Computed values

NbBS [P-6m2] by r2SCAN+rVV10 → density 5.08 g/cm³, cohesive energy 6.45 eV/atom, states at Fermi level 0.10 per eV per atom
As3IS5Se [P1] by r2SCAN+D4 → density 3.36 g/cm³, energy above competing phases 91 meV/atom
INaO4 [P21/c] by r²SCAN → density 4.66 g/cm³, energy above competing phases 120 meV/atom, cohesive energy 2.96 eV/atom; vs observed: INaO4 (tetragonal, I41/a): density 4174 kg/m³ (298 K)
BaFeMoO6Ra [F-43m] by r2SCAN+U → density 7.36 g/cm³, energy above competing phases 0 meV/atom
CoFeVO4 [Imma] by r²SCAN → density 5.26 g/cm³, cohesive energy 5.54 eV/atom
AlH4Na [I-4] by GGA-PBE → density 0.62 g/cm³, cohesive energy 2.37 eV/atom; vs observed: AlH4Na (I41/a): density 1.251 g/cm³
Br3IRb4 [Im-3m] by rev-vdW-DF2 → density 4.04 g/cm³, energy above competing phases 24 meV/atom
CrO3Pb [R-3] by r2SCAN+rVV10 → density 7.13 g/cm³, energy above competing phases 81 meV/atom, cohesive energy 4.90 eV/atom, states at Fermi level 0.18 per eV per atom
AsCaK [P63/mmc] by optB86b-vdW → density 3.22 g/cm³, energy above competing phases 71 meV/atom
AlGeMn2Rh4 [P4/mmm] by r²SCAN → density 9.46 g/cm³, energy above competing phases -21 meV/atom, cohesive energy 5.21 eV/atom, states at Fermi level 0.14 per eV per atom
B2Co2Gd [I4/mmm] by r²SCAN → density 8.21 g/cm³, energy above competing phases -82 meV/atom, cohesive energy 5.66 eV/atom, states at Fermi level 0.33 per eV per atom
As2Cs3Mn [Ibam] by r2SCAN+rVV10 → density 4.46 g/cm³, energy above competing phases 81 meV/atom, cohesive energy 2.51 eV/atom, states at Fermi level 0.28 per eV per atom
Se6TlU2 [Immm] by r²SCAN → density 7.67 g/cm³, energy above competing phases 5 meV/atom, cohesive energy 4.32 eV/atom, states at Fermi level 0.11 per eV per atom
Be2C2Zr [P-3m1] by r2SCAN+rVV10 → density 4.71 g/cm³, energy above competing phases 70 meV/atom, cohesive energy 6.36 eV/atom, states at Fermi level 0.06 per eV per atom
O4TiV [Cm] by r2SCAN+U → density 3.99 g/cm³, energy above competing phases 23 meV/atom
AgCl2InO [Pmmn] by r2SCAN+rVV10 → density 5.10 g/cm³, energy above competing phases 27 meV/atom, cohesive energy 3.53 eV/atom